First-principles data

Crystal; Theory; Electronic permittivity
hambergite (Be2BO4H); HSE06 hybrid DFT; 2.48